Task: estimate the PBE result for Os$_{3}$Sn$_{7}$ in Im-3m.
Answer: V/N 21.5 Å3/atom

Q: What does r2SCAN give for BiCu$_{2}$O$_{4}$ in I4$_{1}$/a?
A: The density ρ is 8.19 g/cm3, the decomposition energy (negative if stable) is -21 meV/atom and the energy of cohesion is 4.00 eV/atom.

Task: estimate the r2SCAN+rVV10 result for C6Cl2F4 in C2/m.
Answer: V/N 13.7 Å3/atom

Task: estimate the r2SCAN result for PbGe$_{2}$F$_{10}$ in P-1.
Answer: density ρ 5.35 g/cm3, decomposition energy (negative if stable) 4 meV/atom and energy of cohesion 4.11 eV/atom

Task: estimate the r2SCAN result for MnCuZn2 in Fm-3m.
Answer: density ρ 7.81 g/cm3, decomposition energy (negative if stable) 19 meV/atom, energy of cohesion 2.61 eV/atom and N(E$_{F}$) 0.34 per eV per atom

Task: estimate the PBE result for LaCuZnP$_{2}$ in P3m1.
Answer: net magnetic moment μ 0.00 Bohr magnetons per atom

Q: What does HSEsol give for Li$_{2}$BaSiSe$_{4}$ in I-42m?
A: The ΔH$_{f}$ is -1.40 eV/atom.

Task: estimate the r2SCAN+rVV10 result for Lu$_{3}$SeSF$_{5}$ in R3m.
Answer: density ρ 7.22 g/cm3, decomposition energy (negative if stable) 59 meV/atom and energy of cohesion 6.05 eV/atom

Task: estimate the r2SCAN result for GeNb$_{2}$O$_{7}$ in C2/c.
Answer: net magnetic moment μ 0.00 Bohr magnetons per atom

Q: What does HSE06 give for LiMgAlF$_{6}$ in P4$_{2}$nm?
A: The ΔH$_{f}$ is -3.59 eV/atom.

Q: What does r2SCANh give for strontium nitride hydride in R-3m?
A: The computed direct band gap is 2.72 eV, the density ρ is 4.00 g/cm3 and the decomposition energy (negative if stable) is -33 meV/atom.

Task: estimate the PBE force theorem result for Li$_{3}$Mn$_{2}$BeP$_{3}$ in Cm (transition: Curie).
Answer: Curie-Weiss temperature Θ$_{CW}$ from force-theorem exchange parameters -2582 K